DFT results

compound, space group, method, lattice parameter a [Å], c-axis lattice parameter [Å], density [g/cm3], mean nearest-neighbour distance [Å], shortest center-to-vertex distance in the In coordination polyhedron [Å], maximum first-shell bond length around indium [Å]
rhombohedral LuInSe2, "R3m, no. 160", HSE06 hybrid DFT, 4.052, 23.57, 6.656, 2.936, 3.271, 3.353